Simulation summary

compound & symmetry & system & method & remark & result \\
\hline
surface reaction AlH$_{3}$Cl(ads) + TaCl$_{4}$(ads) → TaHCl$_{4}$(ads) + AlH$_{2}$Cl(ads) on Al-terminated Al$_{3}$Ta(110) & - & - & r²SCAN+rVV10//rev-vdW-DF2 & this method puts whole depositions too far uphill; the program warned about an electronic state & reaction energy E$_{rxn}$, non-interacting separate adsorbates 0.23 eV \\
Si–O bond cleavage in Si(OSiH$_{3}$)F$_{2}$-OSiH$_{3}$ (a cluster model of SiO$_{2}$) by aqueous NH$_{2}$OH attacking through its O atom & - & microsolvated by 3 extra waters, 1 mol/L etchant, associative route, not the most favorable path found & ωB97M-V/SMD//B3LYP-D4 & this method missed its lab check & activation free energy at 25 °C (largest rise from the reactants or any earlier minimum) 51.7 kJ mol⁻¹ \\
LaF$_{3}$(0001) surface & - & ligand transfer F* + Si(CH3)4 → CH3* + SiF(CH3)3, which hands CH3 to a top La atom (originally bonded to 9 F), surface unit cell of 1.33 nm² & r²SCAN+rVV10 & - & zero-point vibrational energy correction to the barrier from the adsorbed state -0.03 eV; ZPVE correction to the saddle-point energy relative to isolated reactants 0.02 eV; ΔZPE_ads (before reaction) 0.05 eV \\
bcc-Mo(110)/4-monolayer bcc-Nb(110)/bcc-Mo(110) stack & - & stacking listed from the bottom, up to 3.1% strain, close-packed rows aligned & PBEsol + Landauer transport & the same calculation in r2SCAN missed its lab check on sharp joins of pure metals; an idealized interface & specific resistance (resistance × area) 0.910 fΩ m²; mean electron reflectance 51.7 %; Landauer conductance per unit area 0.5683 ×10¹⁵ S/m² \\
Mo(110) surface reaction step MoF$_{6}$(s) + BH$_{2}$(s) → MoF$_{5}$(s) + BH$_{2}$F(s), with (s) denoting an adsorbed surface species & - & - & optB88-vdW//rev-vdW-DF2 & the same calculation in rev-vdW-DF2 missed its lab check; an adsorbed state has a lower form, perhaps behind a barrier; the path may rise further; a lower minimum lies just before the saddle; only an estimate, as no saddle converged; further bonds break past the saddle & barrier height from the separately adsorbed reactants 0.15 eV \\
single K atom on freestanding 1H-MoTe$_{2}$ monolayer with one Te vacancy in the top Te layer & - & - & HSE06+rVV10 on r²SCAN+rVV10 geometries & not checked against measurements & through-sheet diffusion barrier from above, starting at the landing site 5.27 eV; through-sheet diffusion barrier from below, starting at the landing site 4.73 eV \\
gas-phase reaction e + TaF$_{2}$Cl$_{2}$ → TaF$_{2}$Cl + Cl⁺ + 2e & - & - & r²SCAN-D4//ωB97X-D3(BJ) & not checked against measurements & thermodynamic threshold energy at 0 K 17.44 eV \\
bare W(110) & - & reaction Zr(NMe2)4 → C8H23N4Zr* + H* (by C-H scission; Zr(NMe2)4 = tetrakis(dimethylamido)zirconium) at a full inhibitor layer of acetic acid (bound by AcOH → C2H3O2* + ½ H2; 7.4 per nm²), 1.48 nm² cell, gas at 10 Pa & transition-state theory on r²SCAN+rVV10 & not checked against measurements; assumes that the H is carried off; the inhibitors move aside, over an unknown barrier; with estimated vibrations & log10 of the net turnover frequency in s⁻¹ at 150 °C, neglecting competing reactions -29.4; log10 of the net turnover frequency in s⁻¹ at 250 °C, neglecting competing reactions -25.2; log10 of the net turnover frequency in s⁻¹ at 350 °C, neglecting competing reactions -22.2 \\
gas-phase reaction [Ga(NEtMe)]2 → 2 Ga(NEtMe) & - & - & ωB97M-V//PBE0-D3(BJ) & not checked against measurements & ΔH$_{diss}$(298 K) 87.5 kJ mol⁻¹; ΔG$_{rxn}$ at 298 K and 1 bar 30 kJ mol⁻¹; ΔG$_{rxn}$ at 500 K and 1 bar -11 kJ mol⁻¹; ΔG$_{rxn}$ at 700 K and 1 bar -51 kJ mol⁻¹ \\
SiOCH, modeled as methylated amorphous SiO$_{2}$ with 2.8 Si-CH$_{3}$ and 1.4 OH per nm² & - & reaction O-H* + Ru(EtCp)(dmpd) → O-Ru(EtCp)* + Hdmpd (Ru(EtCp)(dmpd) = (2,4-dimethylpentadienyl)(ethylcyclopentadienyl)ruthenium) at a full inhibitor layer of acetic acid (bound by AcOH + OH* → C2H3O2* + H2O; 0.7 per nm²), 1.45 nm² surface unit cell, gas-phase pressure of 10 Pa & transition-state theory on HSE06-D3(BJ)//r²SCAN+rVV10 & not checked against measurements; one patch of a glass that a learned potential made; the slab may have a lower form; the top may be a constrained point on the way into the layer; with estimated vibrations & Arrhenius activation energy of the reaction from the adsorbed state at 250 °C 1.62 eV; log10 of the surface reaction rate constant relative to the adsorbed state, k in s⁻¹, T = 250 °C -2.5; log10(k$_{rev}$/s⁻¹) at 250 °C 8.4; log10 γ (γ = reaction probability per collision) at 250 °C -15.2 \\
IGZO (InGaZnO$_{4}$) & P2/m, no. 10 & $\mathrm{Al_{Zn}}$–$\mathrm{O_{i}}$ complex, Ga and Zn ordered in rows, charge +1, C1 symmetry, local vibrational mode: the 2nd highest of 4, an asymmetric Ga-O-Al stretch & HSE06 at r²SCAN's lattice & its lab check passed, but had no case like this; may lie within the host's longitudinal optical band & harmonic frequency 731 cm⁻¹ \\
surface reaction Co(C$_{2}$H$_{4}$)Cl_ads → CoCl_ads + C$_{2}$H$_{4}$_ads at the Al/Co-terminated (110) surface of CoAl & - & - & rev-vdW-DF2 & - & d$_{TS}$(Co-C), breaking bond 3.11 Å; rigid-slab imaginary frequency at the first-order saddle point, given as a positive number 81 cm⁻¹; net charge on the adsorbate at the saddle point (Bader partitioning) -1.09 e; ZPVE correction to the forward barrier height 0.00 eV \\
LaNi4B & P6/mmm & r2SCAN structure & LAK + Boltzmann transport with a constant mean free path & not checked against measurements & three-axis average of the transverse orbital MR at a field-mean free path product of 100 T nm 2.2 %; three-axis average of the transverse orbital MR at a field-mean free path product of 1000 T nm 50 %; longitudinal orbital MR ratio [ρ(B) − ρ(0)]/ρ(0) at Bℓ = 100 T nm, three-axis mean 1.2 %; longitudinal orbital MR ratio [ρ(B) − ρ(0)]/ρ(0) at Bℓ = 1000 T nm, three-axis mean 31 % \\
ferroelectric orthorhombic hafnium dioxide & - & $\mathrm{H_{i}}$–$\mathrm{O_{i}}$ complex, charge 0, spin 1/2, about C1 symmetry, nucleus: Hf with 8 O at 2.07 to 2.25 Å, 2.22 Å from the atom with the most spin & DD-PBE0 on HSE06 geometries & this charge is never the stable one; the electron may be partly the host's own & N↑ − N↓ in the atom's Voronoi cell -0.009 electrons \\
N-for-O substitution in amorphous In-Ga oxide with 2 In to every 1 Ga & - & E$_{F}$ at CBM, vs. ½N$_{2}$ and ½O$_{2}$, original O-site coordination: 1 Ga (1.90 Å) + 2 In (2.03, 2.18 Å) & DD-PBE0 & a learned potential made the glass; not checked against measurements, and a related check on crystals missed; one site in one model & E^f (q = +1) 5.23 eV; E^f (q = -1) 4.37 eV \\
V_O+NH near the interface of amorphous HfO$_{2}$ on amorphous InGa$_{3}$Zn$_{2}$O$_{8}$ & - & depth in a-HfO$_{2}$ = 0.2 Å, relative to interface 1 & HSE06 & one site in one model; includes a wider rearrangement of the stack; a lower structure may be missing; the passivant doesn't stay bonded at the defect; not checked against measurements & reaction energy of passivation referenced to N$_{2}$ and H$_{2}$ molecules (exothermic < 0), Fermi level at amorphous InGa$_{3}$Zn$_{2}$O$_{8}$ mid-gap -1.18 eV; passivation reaction energy using NH$_{3}$ as the source and giving off H$_{2}$ (negative for exothermic), with E$_{F}$ at mid-gap of amorphous InGa$_{3}$Zn$_{2}$O$_{8}$ -0.06 eV \\
4H-SiC(0001):H (one Si–H bond per topmost Si) & - & reaction Si-H* + MoOCl4 → Si-MoOCl3* + HCl, 0.98 nm² surface unit cell & rev-vdW-DF2//r²SCAN+rVV10 & r2SCAN+rVV10 missed its lab check on barriers; a lower path may exist; a spin crossing wasn't calculated; on the hexagonally stacked one of this polytype's two terraces & transition-state energy relative to the separated reactants 2.11 eV \\
fluorinated wurtzite ZnO(10$\bar{1}$0) with 11.9 F/nm² & - & ligand transfer F* + B(CH3)3 → CH3* + BF(CH3)2, which hands CH3 to a top Zn atom (originally bonded to 4 F and 1 O), surface unit cell of 1.34 nm² & HSE06-D3(BJ)//r²SCAN+rVV10 & r2SCAN+rVV10 missed its lab check on barriers; the surface is metastable, as it has a lower form & activation barrier relative to the adsorbed state 0.64 eV; transition-state energy relative to the separated reactants 0.22 eV; transition-state energy relative to the adsorbed products 0.76 eV; effective activation energy E$_{a}$,eff (largest uphill climb from any state to a later one, desorption included) 0.64 eV \\
O-precovered Ru(0001) (0.25 ML, hcp sites, 2×2) & - & Si atom (in C3H9Si; bonded to 3 C, and to O of the surface) of reacted SiHMe3 (split into C3H9Si (on O) and H (on Ru)), coverage 0.99 × 10¹⁴ cm⁻² & RPBE ΔSCF on r²SCAN+rVV10 geometries & its lab check passed, but had no case like this; other products may be lower & silicon 2p3/2 electron binding energy below the Fermi level after calibration against a single experimental peak 100.85 eV \\
loss of H⁺ from [Ni(NH$_{2}$OH)(H$_{2}$O)$_{5}$]²⁺ to form [Ni(NH$_{2}$O)(H$_{2}$O)$_{5}$]⁺ in aqueous solution & - & ligand, in any protonation state: hydroxylamine & LC-ωPBE-D3(BJ)/SMD//B3LYP-D4 with no outer waters and a literature proton hydration energy & the same calculation in ωB97M-V/SMD missed its lab check; the method's mean absolute error on like measurements is 4.1 log units & −log K$_{a}$ at 25 °C 12.3 \\
zirconium oxide (ZrO$_{2}$) & P4$_{2}$/nmc, no. 137 & $\mathrm{Ni_{Zr}}$ center & r2SCAN & - & nearest-neighbor Ni-O distance (charge state +6) 1.82 Å; off-centre displacement of the Ni atom at charge +6 0.53 Å; nearest-neighbor Ni-O distance (charge state +5) 1.82 Å; off-centre displacement of the Ni atom at charge +5 0.50 Å; nearest-neighbor Ni-O distance (charge state +4) 1.81 Å; off-centre displacement of the Ni atom at charge +4 0.43 Å \\
Ir(CH3C(O)CC(CH3)O)(acac)2 adsorbed on Ir(211) & - & acac: acetylacetonate & rev-vdW-DF2 & this method missed its lab check & formation energy (reference phases: Ir(s), CH$_{4}$(g), H$_{2}$O(g), H$_{2}$(g)) 13.21 eV \\
uncovered InAs(110) surface & - & reaction MoO2Cl2 → MoO2Cl* + Cl* (dissociative adsorption), surface cell area 1.57 nm² & transition-state theory on HSE06-D3(BJ)//r²SCAN+rVV10 & r2SCAN+rVV10 missed its lab check on barriers & log10 of the rate constant in s⁻¹ from the adsorbed state at 100 °C 9.5; log10 of the rate constant in s⁻¹ from the adsorbed state at 200 °C 10.2; log10 of the rate constant in s⁻¹ from the adsorbed state at 300 °C 10.6; log10 of the rate constant in s⁻¹ from the adsorbed state at 400 °C 10.9 \\
Al$_{2}$O$_{3}$(0001) (α phase, clean surface) & - & ordered monolayer of the sulfonic acid C6H6O3S (R-SO3H → RSO3* + H*, R = phenyl, H* on a surface anion) & BEEF-vdW on rev-vdW-DF2 geometries & not checked against measurements; a small difference, which magnifies errors; at one density or more, includes a rearrangement of the surface & grafting energy per additional molecule between grafting densities of 3.41 and 5.11 nm⁻² (negative = favourable) -0.5 eV \\